First-principles data

yttrium dioxycarbonate (Y2O2(CO3)) (#63) by hybrid DFT (HSE06) → enthalpy of formation -2.94 eV per atom
RbAuTe2 (P4/mbm) by r2SCAN+rVV10 → enthalpy of formation -0.60 eV per atom